Computed values

| Compound | Symmetry | Method | Average electron effective mass [mₑ] |
|---|---|---|---|
| BeHg2ZnTe4 | R3m | hybrid DFT (HSE06) | 0.08 |
| Mg3Cd3Se5Te | P3m1 | DFT (r2SCAN) | 0.16 |
| CaTlO6I | P312 | DFT-LDA | 0.39 |
| YSc6InN8 | Cmmm | DFT (PBEsol) | 0.24 |
| ordered Hg0.25Zn0.75Se0.75Te0.25 | R3m | M11-L | 0.13 |
| YScInN3 | P3m1 | DFT (r2SCAN) | 0.49 |
| Mg4SiGeO8 | F-43m | MGGAC | 0.39 |
| CdAlPSe | R3m | DFT (r2SCAN) | 0.15 |